DFT results

Task: estimate the r2SCAN meta-GGA result for cesium sodium hexacyanoferrate(III) (Cs2NaFe(CN)6) (space group #14).
Answer: magnetization M 0.06 μB per atom

Q: What does r2SCAN meta-GGA give for Zr3Ti2Ga3 (space group P63/mcm)?
A: The stiffness coefficient c11 is 244 GPa, the stiffness coefficient c12 is 88.4 GPa, the stiffness coefficient c13 is 47.2 GPa, the stiffness coefficient c33 is 217 GPa and the stiffness coefficient c44 is 65.7 GPa.

Q: What does r2SCAN+rVV10 give for Sr2GeS4 (space group #11)?
A: The bulk modulus divided by modulus of rigidity is 2.11, the speed of longitudinal sound waves is 4.26 km s⁻¹, the shear-wave speed cs is 2.29 km s⁻¹, the average speed of sound is 2.56 km s⁻¹, the Debye characteristic temperature is 261 K and the κL,min is 0.58 W m⁻¹ K⁻¹.

Q: What does r2SCAN meta-GGA give for copper phosphate (Cu3(PO4)2) (space group #2)?
A: The modulus of rigidity is 48.0 GPa, the Young's modulus (Y) is 119 GPa, the Poisson ratio is 0.24, the density ρ is 4.44 g/cm^3, the hydrostatic bulk modulus is 60.3 GPa and the universal elastic anisotropy index is 2.7.

Task: estimate the r2SCAN meta-GGA result for Nb2VW (space group #225).
Answer: nearest-neighbour bond length d(Nb–V) 2.78 Å and nearest-neighbour bond length d(Nb–W) 2.78 Å

Task: estimate the r2SCAN+rVV10 result for NpIBrF (space group #160).
Answer: magnitude of the Np spin magnetic moment with spin-orbit coupling 3.38 Bohr magnetons and net spin magnetic moment including spin–orbit interaction 3.88 μB per formula unit

Q: What does r2SCAN meta-GGA give for Co7Ge3 (space group #12)?
A: The magnetization M is 1.00 μB per atom.

Q: What does r2SCAN+rVV10 shifted to the HSE06 gap give for SnGe2Se2S (space group #36)?
A: The calculated optical absorption onset relative to Eg is 0.38 eV, the lowest photon energy with direct absorption coefficient α_dir ≥ 10 μm⁻¹ is 2.42 eV, the α at 589 nm (direct transitions only) is 1.9 per μm and the η_max of an ideal 0.5 μm thick solar cell (direct transitions only) is 16.5 %.